DFT results

| compound | symmetry | case | theory | remark | result | expt. |
|---|---|---|---|---|---|---|
| lanthanum palladium phosphide LaPdP | F-43m | - | SCAN+rVV10 | - | hole conductivity effective mass (directional harmonic mean) 0.207 m₀ | - |
| ordered Ba0.25Sr0.75Cl2 | Pm-3m | - | DFT-HSE06 | doubtful: it includes the strain energy of another functional's geometry | alloy formation enthalpy from the Fm-3m parent compounds SrCl2 and BaCl2 6.290 meV atom⁻¹ | - |
| MgSiO3 | Ibam | +1.12% shear strain between [001] and [010] | DD-r2SCANH | - | calculated minimum direct band gap 9.273 eV | unstrained MgSiO3 (enstatite, Pbca): band gap 8.8 eV (300 K, normal-incidence specular reflectance) |
| lithium zinc arsenide | P63/mmc | - | DFT-r2SCAN | - | density 4.483 g/cm^3; mean nearest-neighbour (NN) spacing 2.590 angstrom; a 4.116 angstrom; length of lattice vector c 7.436 angstrom; avg. NN distance at the Li site (12 neighbors) 3.017 angstrom | LiZnAs (zincblende, F-43m): density 4.58 g/cm³ |
| lanthanum manganese ruthenium phosphide LaMnRuP2 | I-4m2 | - | HISS | - | density of states N(E) averaged over approximately E_F ± 0.4 eV 0.325 states/eV per atom | - |
| NbCu2Pt | P4/mmm | - | PET-MAD-S 1.6 (machine-learned potential) | - | E_form -0.1 eV atom⁻¹ | - |
| MgZrPdAl intermetallic | F-43m | lattice fixed to that of MgZrPdZn | DFT-r2SCAN | - | density of states N(E) averaged over approximately E_F ± 0.2 eV 0.414 states/eV per atom; average electron speed at the Fermi level 5.363 10⁵ m/s; intraband plasma frequency ω_p (isotropic average) 4.666 eV; direction-averaged ρλ 13.80 10⁻¹⁶ Ω m² | - |
| Bi3O4I | P4/mmm | - | DFT-PBEsol | - | Hill-averaged shear modulus G_H 35.80 GPa; Hill-averaged Young's modulus 91.16 GPa; elastic modulus C11 145.1 GPa; elastic modulus C12 78.07 GPa; elastic modulus C13 34.87 GPa | - |
| palladium telluride PdTe5 | P2/m | shear strain of +1.8% between the [100] and [010] directions | PET-OMAD-S (machine-learned potential) | - | ΔE vs. the undeformed cell 1.108 meV atom⁻¹; shear stress component 0.724 GPa | - |
| titanium tantalum silicide TiTa3Si2 | Fmm2 | biaxially strained by +0.5% in the (001) plane | PET-OMat-S (machine-learned potential) | - | ΔE vs. the undeformed cell 0.860 meV atom⁻¹; average in-plane stress (tensile positive) 1.740 GPa | - |
| ordered AlP0.5Sb0.5 | R3m | [0001] axis strained uniaxially by +1.5% | DFT-PBEsol | without LO-TO splitting | highest-frequency Γ mode without LO–TO splitting 419 cm⁻¹ | - |
| ScCuIn intermetallic | F-43m | - | HSE12s | without LO-TO splitting | highest-frequency Γ mode without LO–TO splitting 212 cm⁻¹ | - |